Computed values

Compound & Space group & Theory & Result \\
\hline
C$_{20}$H$_{15}$BrN$_{2}$OS & P$\bar{1}$ & r²SCAN+rVV10 & electron density of states mass 10 m_e; effective density of conduction states at 300 K 7.9e+20 per cm³; distance to the next conduction band 0.02 eV; hole mass 38 m_e; hole density of states mass 10 m_e; effective density of valence states at 300 K 8.1e+20 per cm³ \\
Rb$_{10}$Au$_{4}$Se & R$\bar{3}$m & r2SCAN meta-GGA & nearest neighbours (Rb–Se) 3.46 Å; nearest neighbours (Rb–Au) 3.55 Å \\
MgCu$_{15}$Zn$_{4}$ & P4/mmm & r2SCAN meta-GGA & resistivity times mean free path along worst axis 8.14 ×10⁻¹⁶ Ω m² \\
Ba$_{2}$MnSi$_{2}$O$_{7}$Cl & P4bm & r²SCAN+U & electron density of states mass 4.4 m_e; effective density of conduction states at 300 K 2.3e+20 per cm³; distance to the next conduction band of its spin 0.00 eV; hole mass 4.0 m_e; hole density of states mass 12 m_e; effective density of valence states at 300 K 1e+21 per cm³ \\